{"compound": "ruthenium monosilicide", "space_group": "#221", "system": "diffusion of interstitial gold", "method": "r²SCAN", "transition-state gold magnetic moment [μ_B]": 0, "relaxation volume at the saddle point [Å^3]": 34.6, "nearest gold-silicon distance at the transition state [Å]": 2.24, "nearest gold-ruthenium distance at the transition state [Å]": 2.47}